Calculated properties

Calculations on CaFe2Si2 (I4/mmm, #139) with DFT-LDA yield a density of states within about 0.2 eV of the Fermi level of 0.917 states/eV per atom, a spin polarisation near the Fermi level of -54.59 % and a largest spin moment on one atom of 1.365 μB.
With r2SCAN meta-GGA, we obtain for BaBeSiO4 (Cm, #8) a lowest optical phonon at the zone centre (negative if imaginary) of 59.52 cm⁻¹, a mean electronic relative permittivity of 2.824 and a long-wavelength refractive index (mean over directions) of 1.680.
Calculations on SrTaIr (P4/nmm, #129) with GGA-PBEsol yield a resistivity times mean free path, ρλ (in the basal plane) of 10.96 10⁻¹⁶ Ω m², a resistivity times mean free path, ρλ (along c) of 107.2 10⁻¹⁶ Ω m², a Poisson's ratio (Hill average) of 0.282, a longitudinal speed of sound in a polycrystal of 3.249 km/s, a transverse speed of sound in a polycrystal of 1.791 km/s and an elastic Debye temperature of 203.4 K.
With vdW-DF2, we obtain for gamma-magnesium orthogermanate (under uniaxial strain of +1.5% in the [001] direction) an energy relative to the unstrained cell of 1.354 meV/atom and a uniaxial stress, positive in tension of 2.849 GPa.
With GGA-PBEsol, we obtain for Ga2AlBP4 (R3m, #160) (-0.75% (11-20) biaxial strain) a volume of 17.8 Å³/atom.
Calculations on LaSc2InN4 (I4/mmm) with PET-OMAD-S (machine-learned potential) (remark: without LO-TO splitting) yield a top optical phonon of 532 cm-1.
With r2SCAN meta-GGA, we obtain for InAl3P3As (Pmm2, #25) a lattice constant a of 3.980 Å, a lattice constant b of 3.981 Å, a lattice constant c of 11.27 Å, a density of 3.381 g/cm³, a mean distance to the nearest neighbour of 2.413 Å and a shortest distance from In to its first shell of neighbours of 2.531 Å.
With GFN1-xTB (tight binding), we obtain for ZrPt2SSe5 (P3m1, #156) (under uniaxial strain of +1.5% in the [0001] direction) (remark: doubtful: it relaxed to a cell whose proportions differ from the given one's by over 8%) a volume of 19.9 Å³/atom.
Calculations on AuPd4In (P3m1, #156) with AM05 yield an energy of formation of -0.08 eV/atom.
With r2SCAN meta-GGA, we obtain for CaSc2ZrO6 (R3) (+1.2% shear strain between [11-20] and [0001]) an energy relative to the unstrained cell of 0.419 meV/atom and a shear stress of 0.895 GPa.
Calculations on B4PAs2Sb (Pmm2) with GGA-PBEsol (remark: doubtful) yield a mean electronic relative permittivity of 10.39, a mean lattice thermal conductivity at 300 K of 168.0 W/(m K), a mean lattice thermal conductivity at 300 K with a single isotope of each element of 186.8 W/(m K) and a long-wavelength refractive index (mean over directions) of 3.224.
Calculations on Ba2AgAuAsP (Cm, #8) with HSE06 hybrid DFT (remark: doubtful: it includes the strain energy of another functional's geometry) yield an energy of mixing from Ba2Ag2AsP and Ba2Au2AsP in the P-6m2 structure of 2.493 meV/atom.